First-principles data

- BN (F-43m), vanadium (V, which isn't a vacancy) on B's site, net spin 0 μB at charge +2 and 1 μB at charge +1: r2SCAN meta-GGA (remark: this method missed its lab check) ε(+2/+1) − E_v 0.09 eV, E_c − ε(+2/+1) 4.91 eV
- reaction Ru(C2H5)Cp(CO)2* → RuCp(CO)2* + C2H5* on Ru(10-15) precovered with 8.9 O per nm², slab cell with a surface area of 1.69 nm²: r²SCAN+rVV10//rev-vdW-DF2 (remark: the same calculation in rev-vdW-DF2 missed its lab check on clean surfaces' barriers; the layer has a lower arrangement that the search missed; the program warned about an electronic state; the layer rearranges into a higher form than its reference, and a lower one may exist; the search may have missed a lower arrangement of the layer; it binds differently on the clean surface) ΔE_TS relative to the clean surface (gas-phase reference for both) 1.71 eV
- tetragonal (P42/nmc) Hf0.5Zr0.5O2 with Al on 6.25% of the cation sites, Ti on 3.12% of the cation sites and compensating vacancies on 1.56% of the O sites, stress-free, one quasi-random Zr15Hf14Al2TiO63 cell: r²SCAN+rVV10 (remark: the tetragonal cell is distorted, and is tetragonal only on average) V/N_cation 33.18 Å³
- ethanethiol molecule adsorbed on the clean (100) surface of ZrN, molecularly adsorbed at 0.73 per nm²: r²SCAN+rVV10 q_ads (Bader, net) -0.10 e, work function change upon adsorption -0.18 eV
- amorphous In-Ga-Zn oxide (In:Ga:Zn = 5:1:6), H atom (of a hydroxyl; nearest O at 0.971 and 2.13 Å; its O has Zn at 2.06 Å (which has 4 O), Zn at 2.31 Å (5 O), In at 2.42 Å (6 O)) at an O vacancy holding two H (charge +2; as one H on metal and a hydroxyl; the missing O was bonded to 4 Zn; nearest metals Zn at 1.9 Å, Zn at 1.9 Å, Zn at 2.0 Å, Zn at 2.0 Å and Ga at 3.6 Å): r2SCAN meta-GGA (remark: such values missed their lab check, which had only other elements; a learned potential made the glass) ²H QCC (C_Q) 0.283 MHz, EFG tensor asymmetry 0.03
- CuAu-I ordered InGaAs2 (P-4m2), vacancy-beryllium pair (VAs–BeGa), In and Ga in alternate (001) planes (the real alloy is mostly random), charge 0, Cs symmetry, local vibrational mode: the 2nd highest of 3: PBEsol at r²SCAN's lattice vibrational wavenumber in the harmonic approximation using a cell with 64 sites and a single k point 522 1/cm
- MoCp(CO)2(NO) adsorbed on Mo(110) precovered with 9.1 CO per nm², 1.75 nm² cell: rev-vdW-DF2 (remark: this method missed its lab check on clean surfaces; an adsorbed state may be short-lived; it may split as it lands) change in E_ads with respect to the pristine surface (positive = less strongly bound) 1.13 eV
- FE Hf0.5Zr0.5O2(111) (Pca2_1) between (111)-oriented platinum plates with no voltage across them, 6 cation planes thick, ordered alloy, fcc Pt strained to fit the film, abrupt single-domain model, polarization counted from cubic fluorite, with 1 O removed for each outermost cation at its top interface, polarized away from the top interface: TASK on r²SCAN+rVV10 geometries (remark: not checked against measurements) electric field in the film perpendicular to the interfaces (positive in the polarisation direction) 6.2 MV/cm
- Si-I, tin-gold pair (SnSi–AuSi), charge 0, spin 1/2, about Cs symmetry, nucleus: Si with 3 Si at 2.32 to 2.36 Å and 1 Au at 2.36 Å, 4.13 Å from the atom with the most spin: PBEsol on HSE06 geometries N↑ − N↓ in the atom's Voronoi cell 0.012 electrons
- MgF2 (110) surface, ligand transfer F* + HCOOH → HCOO* + HF, which hands HCOO to a top Mg atom (originally bonded to 5 F), 1.58 nm² slab cell: r²SCAN+rVV10 (remark: not checked against measurements) adsorption energy of the reactant in the initial state, negative when bound -1.57 eV, energy of reaction between the separated reactants and the separated products -0.38 eV, reaction energy to the adsorbed products, referenced to the separated reactants, excluding desorption -1.68 eV, desorption energy of the product molecule 1.29 eV
- ZB AlN containing 25% calcium and 25% tin (cation basis), no applied stress, one SQS realization with cell contents Al24Ca12Sn12N48: r²SCAN+rVV10 effective coordination number of nitrogen 3.3, d_mean(N), bond length 1.983 Å
- zinc blende GaAs (F-43m), tin-arsenic pair (SnGa–AsGa), charge 0, spin 1/2, about Cs symmetry, nucleus: As with 3 As at 2.51 Å, part of the defect and with the most spin: HSE06 hybrid DFT ⁷⁵As NQCC -211 MHz, asymmetry parameter of the electric-field-gradient (EFG) tensor 0.01, N↑ − N↓ in the atom's Voronoi cell 0.350 electrons, PAW-sphere s spin population of the atom 0.050 electrons, spin-up minus spin-down p occupation in the atom's PAW sphere 0.166 electrons, d contribution to the site's PAW-sphere spin magnetisation 0.002 electrons
- the second intermediate in the aqueous cleavage of the Si-Si bond of SiH2(OH)-SiH3 (a cluster model of silicon) by HF2⁻ with NH4⁺, 3 further explicit waters, etchant at 1 mol/L, its parts already together, associative path; at this point: adduct: B3LYP-D4/C-PCM Si(central)–Si(leaving) bond length 2.403 Å
- Ga2O3 (amorphous), Ga atom (bonded to 5 O; 3.26 Å from the defect) at interstitial H (charge -1; as a hydroxyl; nearest metals Ga at 2.4 Å, Ga at 2.5 Å, Ga at 2.7 Å, Ga at 3.3 Å and Ga at 3.3 Å): r2SCAN meta-GGA (remark: not checked against measurements; a learned potential made the glass; metals trap two of the electrons; includes a lasting rearrangement of the glass; without the cell's charged background, about 0.2 eV higher per unit of positive charge; with the core hole its sign may differ) Ga 1s XPS binding energy shift (initial-state approximation) referenced to the mean of all Ga sites in the defect-free film -0.41 eV, initial-state chemical shift of the Ga 1s XPS binding energy from the same atom's defect-free value -0.18 eV
- monoclinic HfO2 (P21/c), scandium-carbon pair (ScHf–CO), charge 0, spin 1/2, on the O site with 3 Hf at a mean 2.08 Å, about C1 symmetry, nucleus: Sc with 6 O at 2.11 to 2.22 Å and 1 C at 2.29 Å, part of the defect, 2.29 Å from the atom with the most spin: HSE06 hybrid DFT (remark: transition-metal guests' couplings missed their lab check) isotropic ⁴⁵Sc hyperfine coupling constant A_iso 8.92 MHz, anisotropic hyperfine constant b of ⁴⁵Sc (A∥ = a + 2b) 3.08 MHz
- AlHCp adsorbed on Al-terminated Ni2Al3(10-11): rev-vdW-DF2 work function shift on adsorption at 1 adsorbate per 1.21 nm² -0.03 eV, maximum harmonic vibrational wavenumber of the adsorbate 3080 1/cm
- a single Os adatom on Au(111): transition-state theory on r²SCAN+rVV10 (remark: this method missed its lab check on barriers; the prefactor is assumed, and may be tenfold off) exchange rate per path with a surface atom at 25 °C 15 s⁻¹, exchange rate per path with a surface atom at 100 °C 2700 s⁻¹, exchange rate per path with a surface atom at 250 °C 950000 s⁻¹, exchange rate per path with a surface atom at 400 °C 2.5e+07 s⁻¹
- bare W(110), Cl atom (in Cl3W; bonded to W, and to 2 W of the surface) of the adsorbed product of the step WCl4* → WCl3* + Cl* (earlier: WCl5 dissociates at its bond to Cl), coverage 0.88 per nm²: r²SCAN on r²SCAN+rVV10 geometries (remark: the product may have lower forms) ground-state QTAIM charge of Cl -0.63 e, Bader charge of Cl with the core hole (hole charge included) -0.11 e, Bader electrons gained by the adsorbate upon core-hole creation (overestimates the charge transfer) 0.65
- Al(C2H5)3_ad → Al(C2H5)2_ad + C2H5_ad on Ti-precovered Al3Ti(110) (Al-term., 17.9 Ti_ad/nm²), slab cell with a surface area of 1.4 nm²: rev-vdW-DF2 (remark: this method missed its lab check on clean surfaces' barriers; the program warned about an electronic state; no saddle, and the path may rise further) top of the proposed energy profile, with the gas-phase reactant as the zero of energy -3.66 eV
- an extra Al atom in amorphous Si4O5N2, charge 0, mean over cells: r2SCAN meta-GGA (remark: a learned potential made the glass; charge or spin leaves the guest in some cells) transition-state strain energy of the glass matrix for migration 4.55 eV
- alpha-quartz SiO2 (P3221), C on O's site next to interstitial K, charge +1, spin 1, about C1 symmetry, nucleus: K with 6 O at 2.43 to 2.85 Å and 1 C at 2.75 Å, part of the defect, 2.75 Å from the atom with the most spin: PBEsol on HSE06 geometries quadrupole coupling constant C_Q of ³⁹K -5.31 MHz, N↑ − N↓ in the atom's Voronoi cell 0.037 electrons
- (10-10)-oriented AlN whose outermost Al atoms each carry one NH2 and whose outermost N atoms each carry one H, Al atom (in C3H10AlN2O; bonded to O and N, and to 3 N of the surface) of the adsorbed product of the step N-AlMe(OiPr)* + N2H4 → N-Al(OiPr)(NHNH2)* + CH4 (earlier: AlMe2(OiPr) monomer binds at N-H and loses Me as CH4), areal coverage of 1.08 per square nanometer: HSE06 ΔSCF on r²SCAN+rVV10 geometries (remark: not checked against measurements; the product may have lower forms) E_B(Al 2p3/2) − E_B(Al 2p3/2 of gaseous AlMe2(OiPr), site bonded to O and 2 C) -1.82 eV
- a-InZnO (In:Zn = 1:1), In atom (bonded to 6 O at 2.13 to 2.29 Å), quenched sample no. 5, free of defects: HSE06 on r²SCAN geometries (remark: such values missed their lab check, which had only other elements; a learned potential made the glass; the sign means little, as η is near 1) ¹¹⁵In nuclear quadrupole coupling constant (C_Q) 179 MHz
- an extra O atom in amorphous Cu50Ta50, mean over cells, without zero-point energy: RPBE on rescaled r²SCAN geometries (remark: not checked against measurements; for H in metallic glasses such barriers are mostly above the measured ones; a learned potential made the glass) activation energy for permeation per atom relative to triplet O2 gas -1.72 eV
- monoclinic ZrO2, oxygen-silicon pair (O_i–Si_Zr), charge +1, spin 1/2, about C1 symmetry, nucleus: O with 1 O at 1.32 Å, 1 Si at 1.85 Å and 1 Zr at 2.71 Å, part of the defect and with the most spin: HSE06 hybrid DFT (remark: the sign means little, as η is near 1) ¹⁷O quadrupole coupling constant 12.2 MHz, asymmetry parameter of the electric-field-gradient (EFG) tensor 0.99
- amorphous oxide with a metal composition of In:Ga:Zn = 1:1:2, O atom (neighbours Zn at 2.00 Å (which has 4 O), Zn at 2.02 Å (4 O), Zn at 2.03 Å (4 O), In at 2.17 Å (6 O); 3.62 Å from the defect) at an O vacancy with one H 3.4 Å away (charge -1; as H on metal; the missing O was bonded to 1 Ga and 3 Zn; the metals nearest to the vacant site are Zn at 1.5 Å, Ga at 1.6 Å, Zn at 2.8 Å, Zn at 3.3 Å and Zn at 3.4 Å): LAK on r²SCAN geometries (remark: such values missed their lab check; a learned potential made the glass; metals trap two of the electrons, and in HSE06 such forms are almost never as stable as charge +1) ¹⁷O C_Q -1.31 MHz, EFG tensor asymmetry 0.50
- Ti dopant at the coincidence-site-lattice interface between Cu(111) and two stacked graphene sheets, interfacial area of 0.66 nm² per solute, 12:13 surface-cell matching, rotated 16.1°, strains of -1.5% and -1.5% applied to the graphene: rev-vdW-DF2 (remark: not checked against measurements; an idealized interface, with no sites tried inside the graphene) min E_seg vs. substitutional solute in bulk Cu (E_seg < 0: segregation favored) 0.04 eV
- CH4 on fluorinated wurtzite ZnO(0001) (5.6 bridging F/nm²), molecularly adsorbed at 0.92 per nm²: r²SCAN+rVV10 (remark: the slab has an unscreened polarization field) d_min(C_ads···Zn_surf), nonbonded 3.05 Å, largest change in carbon-hydrogen bond length on adsorption 0.005 Å
- VN (P-6m2), vacancy-mediated rhenium diffusion, on the V sublattice, in a pair with one V vacancy: RPBE on r²SCAN geometries (remark: the same calculation in r2SCAN missed its lab check) extrinsic diffusion activation energy (fixed vacancy concentration) 2.33 eV
- Al-doped CdTe (F-43m, 4.5×10²⁰ cm⁻³, 3.12% of Cd sites substituted), neutral dopants in a periodic supercell, lattice constants fixed at the undoped r2SCAN+rVV10 values, without SOC: TASK on r²SCAN geometries (remark: the same calculation in HSE06 missed its lab check) calculated E_g(doped) − E_g(undoped), taken between host-like band edges -0.028 eV
- Sn at the coincidence interface of Rh(111) with β-Si3N4(0001), one solute atom per 1.56 nm², matched at 25:3 surface cells, rotated by 30°, Si3N4 strained by 2% and 2%: DFT (PBEsol) (remark: not checked against measurements; an idealized interface, with no sites tried inside the Si3N4) min E_seg vs. substitutional solute in bulk Rh (E_seg < 0: segregation favored) -0.67 eV
- gaseous TiCl(NH2)2, name: diamidochlorotitanium: binary-encounter-Bethe (BEB) theory on G0W0 levels//ωB97X-D3(BJ) (remark: not checked against measurements) electron-impact TICS at 8 eV 0.0171 Å², electron-impact TICS at 10 eV 0.137 Å², electron-impact TICS at 12 eV 0.782 Å², electron-impact TICS at 15 eV 2.63 Å², electron-impact TICS at 20 eV 5.62 Å², electron-impact TICS at 30 eV 9.53 Å²